Calculated properties

Nb2WCN2 (space group P3m1, no. 156), neutral Nb-site vacancy (VNb) (next to 3 C and 3 N), 24-atom cell, from the pure elements | r2SCAN+D3(BJ) | defect formation enthalpy ΔHf: 4.61 eV